Calculations on hexagonal Ba3InCl3F6 (No. 176) with r2SCAN with spin–orbit coupling yield a valence spin splitting of 0.00 meV, a valence spin splitting coefficient α of 0.00 eV Å, a conduction spin splitting of 0.00 meV and a conduction spin splitting coefficient α of 0.00 eV Å.
With r2SCAN+U shifted to the HSE06 gap, we obtain for Magnéli phase V6O11 a refractive index at 589 nm (at 20° from b) of 3.19, a refractive index at 589 nm (at 4° from a) of 3.34 and a refractive index at 589 nm (at 19° from c) of 3.54.
Calculations on tetragonal Cs2CdSnTe4 (No. 121) with r2SCAN+rVV10 yield an elastic constant (C11) of 31.8 GPa, an elastic constant (C12) of 11.3 GPa, an elastic constant (C13) of 9.3 GPa, an elastic constant (C33) of 50.1 GPa, an elastic constant (C44) of 10.5 GPa and an elastic constant (C66) of 7.3 GPa.
With r2SCAN+U+rVV10, we obtain for FeCrO2Br2 (Pmm2) a magnetic moment of 0.50 μB/atom.